DFT results

formula, space group, system, method, result
BaMgAuZn intermetallic, "R3m, rhombohedral", "neutral magnesium vacancy, 32-atom simulation cell", HSE06, average DOS within approximately ±0.4 eV of the Fermi level 0.491 states/eV per atom
Hf3Pd4 intermetallic, "R-3, rhombohedral", -, r²SCAN, average DOS within approximately ±0.4 eV of the Fermi level 0.573 states/eV per atom
Ca3In4Ge2, P31m, "neutral In vacancy (12-fold site), 27-atom cell", HSE12, average DOS within approximately ±0.4 eV of the Fermi level 0.246 states/eV per atom
lanthanum silver copper arsenide (La2AgCu3As4), "P-4m2, tetragonal", "neutral lanthanum vacancy, 30-atom simulation cell", HSEsol, average DOS within approximately ±0.4 eV of the Fermi level 0.209 states/eV per atom
lanthanum gold gallium antimonide (La2Au4Ga3Sb), "P-4m2, tetragonal", -, PBEsol, average DOS within approximately ±0.4 eV of the Fermi level 0.491 states/eV per atom
tantalum tungsten molybdenum phosphide (TaWMoP3), "R3, rhombohedral", "neutral tungsten vacancy, 24-atom simulation cell", HSE06, average DOS within approximately ±0.4 eV of the Fermi level 0.270 states/eV per atom
Hf3Zr3NbN8, R-3m, "Pb substituting for Zr, 1 in 6", optB86b-vdW, average DOS within approximately ±0.4 eV of the Fermi level 0.268 states/eV per atom
TaMoSe2Te2, P3m1, "neutral Mo vacancy (next to 3 Se and 3 Te), 36-atom cell", r2SCAN+rVV10, average DOS within approximately ±0.4 eV of the Fermi level 0.505 states/eV per atom; spin polarization near the Fermi level -6.08 %